Calculated properties

When L10-ordered MnGa is calculated with GGA-PBE, the cell volume per atom is 13.4 Å^3/atom.